Simulation summary

Task: estimate the HISS result for N on Si's site near the interface of nitrided SiO2 on 4H-SiC(11-20) (2.3 Å into the 4H-SiC from interface 1) (remark: one site in one model; shallow levels aren't counted; includes a wider rearrangement of the stack).
Answer: stable charge state at the VBM of 4H-SiC 1 e and stable charge q for a Fermi energy at the 4H-SiC conduction-band edge 0.00 e